Calculated properties

Crystal, Space group, measured, Theory, Formation energy [eV per atom]
gold iridium sulfide (AuIrS2), "R-3m, no. 166", -, DFT (r2SCAN), -0.4
cesium barium plutonium oxide (CsBa2PuO5), "Immm, no. 71", -, r2SCAN+U, -2.9
C8H8Cl2O6, P21/c, -, r2SCAN+rVV10, -0.6
S2Br2, "Aea2, no. 41", -, r2SCAN+rVV10, -0.1
silver telluride (Ag7Te5), "C2/m, no. 12", -, r2SCAN+rVV10, 0.0
TaF5, Pnma, "TaF5 (monoclinic, C2/m): formation enthalpy -1903.3 kJ/mol (298 K)", r2SCAN+rVV10, -3.5
intermetallic La2Pt3Ga, "Fmmm, no. 69", -, DFT (r2SCAN), -1.1
potassium lithium silver iodide (KLi2AgI4), "I-42m, no. 121", -, r2SCAN+rVV10, -1.1
CsPtTeO6, "P312, no. 149", -, DFT (r2SCAN), -1.0
intermetallic CaPt4Al6, "P-6m2, no. 187", -, DFT (r2SCAN), -1.0
CuPtPSe2, Cmc21, -, DFT (r2SCAN), -0.4
Y3Mg3Pd2Pt, P-62m, -, DFT (r2SCAN), -0.8
Ru2Si, C2/m, -, DFT (r2SCAN), -0.4
Sr2ScOsO6, P21/c, -, DFT (r2SCAN), -2.8
intermetallic Y3Pt7Ga4, "C2/m, no. 12", -, DFT (r2SCAN), -1.1
SiP2O7, P63/m, -, DFT (r2SCAN), -2.5